| compound | system | method | remark | result |
|---|---|---|---|---|
| surface reaction Al(CH3)2(ads) + RuCl2(CO)3(ads) → Al(CH3)2Cl(ads) + RuCl(CO)3(ads) on Al/Ru-terminated RuAl(110) | - | r²SCAN+rVV10//rev-vdW-DF2 | the same calculation in rev-vdW-DF2 missed its lab check; the saddle is only one stage's, and another may be higher; the barrier may be too low, as DFT didn't follow the whole path; the barrier may be far too high, as the path may not begin at the reactant's lowest pose; DFT didn't follow the whole path; the slab's lower magnetic state isn't used | E_act vs. separately adsorbed reactants 2.51 eV |
| the reaction Ir(acac)(CO)2* + O* → Ir(CH3C(O)CC(CH3)O)(CO)2* + OH* on Ir(111) precovered with 7.4 O per nm² | 1.61 nm² cell, acac: acetylacetonate | r²SCAN+rVV10//rev-vdW-DF2 | the same calculation in rev-vdW-DF2 missed its lab check on clean surfaces' barriers; the barrier may be far too high, as the path may not begin at the reactant's lowest pose | E_act vs. separately adsorbed reactants 2.02 eV |
| reaction NiCp2* + H* → Ni(Cp)* + CpH* on Ni/Si-terminated NiSi(010) (axes b < a < c) | - | rev-vdW-DF2 | this method missed its lab check; the path may rise further; a much lower path may exist; only an estimate, as no saddle converged | E_act vs. separately adsorbed reactants 1.67 eV |
| elementary step H2O(ads) + I(ads) → HI(ads) + OH(ads) on D023-ZrAl3(110) (Al termination) | - | rev-vdW-DF2 | this method missed its lab check | E_act vs. separately adsorbed reactants 0.75 eV |
| the reaction CH2C(O)CHCO* + O* → CHC(O)CHCO* + OH* on Rh(100) | - | rev-vdW-DF2 | this method missed its lab check | E_act vs. separately adsorbed reactants 1.29 eV |
| elementary step AlH2(ads) + CuI(ads) → AlH2I(ads) + Cu(ads) on θ-CuAl2(101) (Al/Cu termination) | - | optB88-vdW//rev-vdW-DF2 | the same calculation in rev-vdW-DF2 missed its lab check | E_act vs. separately adsorbed reactants 0.20 eV |
| the reaction Hf(NH2)CpCl* + H* → Hf(NH2)(Cp)* + HCl* on Hf/N-terminated HfN(100) | - | r²SCAN+rVV10//rev-vdW-DF2 | the same calculation in rev-vdW-DF2 missed its lab check; freeing the products takes more than this barrier; probably too high; only an estimate, as no saddle converged; a reactant or product has no intact minimum | E_act vs. separately adsorbed reactants 3.13 eV |
| *SiH4 + *F → *SiH3 + *HF over Si-terminated HfSi(210) (cell axes b < c < a) | - | r²SCAN+rVV10//rev-vdW-DF2 | the same calculation in rev-vdW-DF2 missed its lab check | E_act vs. separately adsorbed reactants 1.80 eV |
| surface I-transfer reaction between Al(CH3CH(CH2)CH3)2* and CuI* yielding Al(CH3CH(CH2)CH3)2I* and Cu* on Al/Cu-terminated η2-CuAl(001) (b < c < a) | - | rev-vdW-DF2 | this method missed its lab check | E_act vs. separately adsorbed reactants 0.59 eV |
| reaction Si2H6* + Cl* -> SiH3SiH2* + HCl* on silicon-terminated TaSi2(10-12) precovered with 9.2 Cl/nm² | periodic surface cell of 1.53 square nanometres | r²SCAN+rVV10//rev-vdW-DF2 | the same calculation in rev-vdW-DF2 missed its lab check on clean surfaces' barriers; the surface itself rearranges; the layer rearranges into a lower form than its reference; it may split as it lands; the layer rearranges into a higher form than its reference, and a lower one may exist; an adsorbed state may be short-lived; the layer has a lower arrangement that the search missed; the barrier may be too high, as the path starts above the reactants' lowest state; may include a further rebuilding of the surface; the layer is metastable | E_act vs. separately adsorbed reactants 3.01 eV |
| the reaction TiCpCl3* + Si* → TiCpCl2* + SiCl* on Si/Ti-terminated C54-TiSi2(131) (axes a < b < c) | - | r²SCAN+rVV10//rev-vdW-DF2 | the same calculation in rev-vdW-DF2 missed its lab check; the barrier may be too low, as DFT didn't follow the whole path | E_act vs. separately adsorbed reactants 0.69 eV |
| H2* + I* → HI* + H* on Al/Sc-terminated Al3Sc(111) with an I precoverage of 6.0 per nm² | periodic surface cell of 1.16 square nanometres | r²SCAN+rVV10//rev-vdW-DF2 | the same calculation in rev-vdW-DF2 missed its lab check on clean surfaces' barriers; the barrier may be too high, as the path starts above the reactants' lowest state | E_act vs. separately adsorbed reactants 1.09 eV; reverse reaction barrier with respect to separately adsorbed products 0.43 eV |
| reaction MoH2(EtCp)2* + H* → MoH2(EtCp)* + EtCpH* on Mo(110) precovered with 9.1 H per nm² | 1.75 nm² cell, EtCpH: 1-ethylcyclopentadiene | RPBE//rev-vdW-DF2 | an adsorbate's ring lies on the surface, and has nearly left its metal; the barrier may be too low, as DFT didn't follow the whole path; DFT didn't follow the whole path | E_act vs. separately adsorbed reactants 2.97 eV |
| reaction Ru(CH2CHCHCH2)(PhEt)* + O* → Ru(PhEt)* + CH2CHCHCH2O* on Ru(10-11) | PhEt: ethylbenzene | optB88-vdW//rev-vdW-DF2 | the same calculation in rev-vdW-DF2 missed its lab check; an adsorbate's ring lies on the surface, and has nearly left its metal; the barrier may be far too high, as the path may not begin at the reactant's lowest pose; an earlier saddle may be higher | E_act vs. separately adsorbed reactants 2.06 eV |
| reaction Mo(N(CH3)2)4* + H* → Mo(N(CH3)2)3* + HN(CH3)2* on Si-terminated Mo5Si3(110) | - | optB88-vdW//rev-vdW-DF2 | the same calculation in rev-vdW-DF2 missed its lab check; a lower path, on which other bonds change too, may exist; a much lower path may exist | E_act vs. separately adsorbed reactants 2.21 eV |
| the reaction Ti(N(CH3)2)2Cl2* + H* → Ti(N(CH3)2)2Cl* + HCl* on Al-terminated Al3Ti(110) precovered with 17.1 H per nm² | 1.4 nm² cell | r²SCAN+rVV10//rev-vdW-DF2 | the same calculation in rev-vdW-DF2 missed its lab check on clean surfaces' barriers; the layer rearranges into a higher form than its reference, and a lower one may exist; the search may have missed a lower arrangement of the layer; only an estimate, as no saddle converged | E_act vs. separately adsorbed reactants 2.55 eV; coverage-induced shift of the transition-state energy from its clean-surface value, both relative to the gas phase 1.43 eV |